DFT-r2SCAN run on La3InN2 (space group P63/mmc), (10-10) surface finished: work function Φ = 2.65 eV
DFT-r2SCAN run on Sr₁₂Ge₃SiO₈ (space group I23, cubic), (100) facet finished: work function Φ = 2.15 eV